GaN, Be on the Ga site paired with Ca on the Ga site, net magnetization 1 μB (q = +1), 0 μB (q = 0) by DD-r²SCAN + one-dimensional multiphonon theory with HSE06 coupling (remark: from an extrapolated curve; such values missed their lab check badly, and real capture can be far faster) -> direct multiphonon capture cross-section at 300 K (hole capture at charge 0) 2.7e-15 cm²
one adsorbed titanium atom at a step with a triangular microfacet (B type) on the (111) surface of aluminum by transition-state theory on PBEsol with r²SCAN+rVV10's prefactor (remark: the same calculation in r2SCAN+rVV10 missed its lab check on barriers; the adatom is metastable, as it's lower once it enters or rearranges the surface; functionals disagree on its spin; the prefactor is assumed, and may be tenfold off) -> rate per path of hopping along the step's foot (25 °C) 2.1e+09 s⁻¹, rate per path of hopping along the step's foot (100 °C) 9.1e+09 s⁻¹, rate per path of hopping along the step's foot (250 °C) 4.7e+10 s⁻¹, rate per path of hopping along the step's foot (400 °C) 1.2e+11 s⁻¹
a single Zr adatom on Os(0001) by transition-state theory on RPBE with r²SCAN+rVV10's prefactor (remark: the same calculation in r2SCAN+rVV10 missed its lab check on barriers) -> rate per path of hopping in the easiest direction (25 °C) 570000 s⁻¹, rate per path of hopping in the easiest direction (100 °C) 1.2e+07 s⁻¹, rate per path of hopping in the easiest direction (250 °C) 4.1e+08 s⁻¹, rate per path of hopping in the easiest direction (400 °C) 2.9e+09 s⁻¹
MgO, Rh on the Mg site, charge 0, spin 1/2, about D4h symmetry, nucleus: Mg with 6 O at 2.09 to 2.10 Å, 4.22 Å from the atom with the most spin, mean of 4 alike by DD-PBE0 on HSE06 geometries -> quadrupole coupling eQVzz/h of ²⁵Mg 1.08 MHz, net spin on the atom (in its Voronoi cell) 0.001 electrons
amorphous Ta2O5 with 4.7 OH per nm², surface O atom (bonded to H and Ta, and to Ti of the adsorbate; 2.1 Å below the adsorbate-free surface's top heavy atom) beside the adsorbed product of the step O-H* + O-Ti(NMe2)3* → (O)2Ti(NMe2)2* + HNMe2 (earlier: Ti(NMe2)4 binds at O-H and loses NMe2 as HNMe2), coverage 0.79 per nm² by r²SCAN+rVV10 (remark: one small patch, and a learned potential made the glass; the surface is metastable, as it has a lower form; the product may have lower forms) -> bond length O-H 0.96 Å, bond length O-Ta 2.13 Å, bond length O-Ti (to the adsorbate) 2.00 Å
non-crystalline In–Ga–Zn oxide with [In]:[Ga]:[Zn] = 2:1:2, O atom (neighbours Ga at 1.87 Å (which has 4 O), Zn at 2.01 Å (5 O), In at 2.16 Å (5 O); 2.61 Å from the defect) at interstitial H (charge -1; as H on metal; nearest metals Zn at 1.6 Å, Ga at 1.8 Å, In at 2.8 Å, In at 3.1 Å and In at 3.3 Å) by r²SCAN ΔSCF (remark: not checked against measurements; a learned potential made the glass; usually not the lowest form at this charge; without the cell's charged background, about 0.2 eV higher per unit of positive charge) -> core-level O 1s binding-energy shift (relative to its element's mean in the defect-free film) -0.82 eV
amorphous oxide of In and Ga in the atomic ratio 1:2, O atom (bonded to 2 In and 1 Ga; 2.00 Å from the defect) at an O vacancy (charge 0; the missing O was bonded to 2 In and 1 Ga; nearest metals Ga at 1.4 Å, In at 2.1 Å, In at 2.5 Å, Ga at 2.9 Å and Ga at 3.3 Å) by HSE06 on r²SCAN geometries (remark: such values missed their lab check; a learned potential made the glass) -> quadrupole coupling C_Q of ¹⁷O 5.72 MHz
cubic Y2O3 [Ia-3, No. 206], N on the O site paired with N on the O site, q = -1, S = 1/2, approximately C2 symmetry by HSE (remark: this charge is never the stable one) -> net spin on all the N atoms 0.95 electrons, net spin on all the O atoms 0.04 electrons, net spin on all the Y atoms 0.02 electrons
WCl5* on bixbyite In2O3(111) fluorinated with 3.4 bridging F per nm², adsorbed without dissociation, 0.56/nm² by r²SCAN+rVV10 (remark: partly dissociated, with a bond stretched by over 18%; the gap nearly closes, so it's sensitive to the cell and method; a bond of the surface opens) -> net Bader charge on the adsorbate -0.26 e, vacuum level shift on adsorption 0.51 eV, magnitude of the adsorbate's Hirshfeld spin moment 0.90 μB
H at an interstitial site in a-InGaZnO4, 7-site average, 2 In and 1 Ga neighboring the hydroxyl O, EF = EC, ½H2 reference by HSE (remark: a learned potential made the glass; not checked against measurements) -> formation energy (charge +1) -0.58 eV
non-crystalline In–Ga–Zn oxide with [In]:[Ga]:[Zn] = 2:1:1, O atom (bonded to 1 Ga and 2 Zn; 3.40 Å from the defect) at interstitial H (charge -1; as a hydroxyl; nearest metals Zn at 2.6 Å, In at 2.7 Å, In at 3.0 Å, In at 3.1 Å and In at 3.1 Å) by LAK on r²SCAN geometries (remark: such values missed their lab check; a learned potential made the glass; metals trap two of the electrons, and in HSE06 such forms are almost never as stable as charge +1; includes a lasting rearrangement of the glass) -> quadrupole coupling C_Q of ¹⁷O 4.98 MHz
non-crystalline In–Ga–Zn oxide with [In]:[Ga]:[Zn] = 5:1:3, In atom (bonded to 5 O; 3.90 Å from the defect) at an O vacancy holding two H (charge +2; as one H on metal and a hydroxyl; the missing O was bonded to 2 In, 1 Ga and 1 Zn; nearest metals In at 2.2 Å, Zn at 2.2 Å, In at 2.3 Å, Ga at 2.3 Å and In at 3.4 Å) by HSE06 on r²SCAN geometries (remark: such values missed their lab check, which had only other elements; a learned potential made the glass) -> quadrupole coupling C_Q of ¹¹⁵In -164 MHz
transition state for inward diffusion of F at TiSi(210) with mixed Si/Ti termination, axes b < c < a, 1.0 F atoms/nm², between its most stable site up to 2.15 Å deep and that 2.15 to 4.3 Å deep by rev-vdW-DF2 (remark: the saddle leads to a state with a displaced host atom) -> height of F above the clean surface's top atoms -1.88 Å, distance from F to the nearest Ti 2.01 Å, Bader charge of F -0.85 e
β-Si3N4 [P63/m, No. 176], Al on the Si site paired with Ti on the Si site, q = 0, S = 1/2, approximately C1 symmetry by HSE -> net spin on all the Al atoms 0.00 electrons, net spin on all the N atoms 1.01 electrons, net spin on all the Si atoms 0.00 electrons, net spin on all the Ti atoms 0.00 electrons
the aqueous oxidation of the Si-H bond of Si(CH3)3-H (a cluster model of hydrogen-rich SiC or SiCO) by peracetic acid, 3 further explicit waters, etchant at 1 mol/L, one-step oxidation by ωB97M-V/SMD//B3LYP-D4 (remark: this method missed its lab check; probably too high, as this functional overestimates saddles with a long O-O bond) -> electronic energy of the transition state relative to the separated reactants (Si-O forms, H-O forms, Si-H breaks, O-O breaks and 2 H transfers) 87.3 kJ/mol
TiSi2 [Cmcm], Ir migration by the vacancy mechanism, on Ti's site, paired with a vacancy of Ti, axes a < c < b by optB86b-vdW on r²SCAN geometries (remark: not checked against measurements; activation energies built on it missed their lab check) -> migration barrier (along [100]) 3.91 eV, upper bound on the migration barrier (within the (010) plane) 4.44 eV, upper bound on the migration barrier (in all three dimensions) 5.98 eV, top of the highest hop in which the guest moves (above the lowest guest-vacancy pair) 3.91 eV
Aurivillius-phase SrBi2Ta2O9 [Cmc21, No. 36], B on the Sr site by DD-RSH-CAM (remark: this method missed its lab check) -> highest stable charge 1 e, lowest stable charge 0.00 e
4H-SiC, Ti interstitial defect, 4H polytype, charge +4, atom: C with 4 Si at 1.94 to 2.11 Å and 1 Ti at 1.97 Å, 2.0 Å from the defect by r²SCAN -> Bader charge of C (ground state) -2.41 e, change in the Bader charge of C (from the perfect crystal) 0.32 e
clean Ta(110), band of the bend of CH bonded to two C and two Ta (mixed with the bend of CH bonded to two C and Ta; C-C stretch of CH bonded to two C and Ta; the 4th highest in wavenumber of 9 such; 2 modes per cell) at the reacting site after the step RuCp2 → Ru(C5H5)* + C5H5*, slab model with a cell area of 1.2 nm² by r²SCAN+rVV10 (remark: such values missed their lab check in r2SCAN+rVV10; the product may have lower forms) -> harmonic wavenumber (intensity-weighted mean) 1017 cm-1
the product complex of the gas-phase ligand exchange Ir(cod)Cp + Al(CH3)3 → Ir(CH3)(cod) + Al(CH3)2Cp, singlet; cod: 1,5-cyclooctadiene by PBE0-D3(BJ)//ωB97X-D3(BJ) (remark: not checked against measurements) -> enthalpy at 298 K relative to the separated reactants 3.8 kJ/mol
2 F added to a regular As-As bond near the interface of Al2O3 on the As-terminated (001) face of In0.5Ga0.5As, top interface Al2O3/In0.5Ga0.5As(001) with As termination, no. 1, 1.2 Å on the In0.5Ga0.5As side by HISS (remark: one site in one model; the passivant doesn't stay bonded at the defect; includes a wider rearrangement of the stack; not checked against measurements) -> binding energy (positive if bound) relative to 2 free F atoms (charge +2 before and after) 9.64 eV, binding energy (positive if bound) relative to 2 free F atoms (charge +1 before and after) 8.77 eV
amorphous oxide of In and Zn in the atomic ratio 1:2, Zn atom (with a share of the trapped electrons; neighbours O at 1.89, 2.05 and 2.07 Å; nearest metal In at 2.46 Å; 3.06 Å from the defect) at an O vacancy holding one H (charge -1; as H on metal; the missing O was bonded to 3 Zn; nearest metals Zn at 1.7 Å, Zn at 1.7 Å, Zn at 2.8 Å, Zn at 3.1 Å and In at 3.1 Å) by r²SCAN (remark: not checked against measurements; a learned potential made the glass; it may ionize in a larger cell; metals trap two of the electrons, and in HSE06 such forms are almost never as stable as charge +1; includes a lasting rearrangement of the glass; without the cell's charged background, about 0.2 eV higher per unit of positive charge; with the core hole its sign may differ) -> initial-state Zn 1s binding-energy shift (relative to its element's mean in the defect-free film) 0.34 eV, initial-state Zn 1s binding-energy shift (relative to the same atom without the defect) 0.53 eV
clean Ir(111), surface Ir atom (bonded to H and 9 Ir; level with the adsorbate-free surface's top heavy atom; one of 2 alike) beside reacted dicobalt hexacarbonyl tert-butylacetylene (split into C10H9Co2O4 (on Ir), 2 × CO (on Ir) and H (on Ir)), adsorption density 0.63 nm⁻² by PBEsol ΔSCF on r²SCAN+rVV10 geometries (remark: its lab check passed, but had no case like this; other products may be lower) -> core-level Ir 4f7/2 binding energy (from the Fermi level, calibrated to one measured line) 60.35 eV, core-level Ir 4f7/2 binding-energy shift (relative to the substrate's own line) -0.45 eV
reaction AlH(N(CH3)3)* → Al(N(CH3)3)* + H* on Al/Cu-terminated θ-CuAl2(101) by rev-vdW-DF2 (remark: this method missed its lab check) -> activation barrier from the adsorbed reactant 0.29 eV